Crystal & Space group & Method & Remark & net magnetization [μB per atom] \\
\hline
MnAl (manganese aluminum) & Pm-3m & PW91 & not the ground state & 0.00 \\